compound & system & theory & remark & result \\
\hline
Si (elemental silicon) & $\mathrm{Se_{Si}}$-$\mathrm{As_{Si}}$ complex, charge +1, atom: As with 3 Si at 2.37 to 2.38 Å, part of the defect & HSE06 ΔSCF on r2SCAN geometries & such values missed their lab check; one k-point can split like atoms by about 0.3 eV & As 3d core-level binding energy shift relative to substitutional As on the Si site in charge state +1 -1.16 eV \\
low-density a-InGaZnO$_4$ (ρ = 5.24 g/cm³) & Ga atom (bonded to 4 O; 2.73 Å from the defect) at interstitial H (charge -1; as H on metal; nearest metals Ga at 1.6 Å, In at 2.7 Å, Ga at 2.7 Å, Ga at 2.9 Å and Zn at 2.9 Å) & HSE06 on r2SCAN geometries & such values missed their lab check; a learned potential made the glass; usually not the lowest form at this charge & nuclear quadrupole coupling constant C_Q of ⁷¹Ga 22.1 MHz \\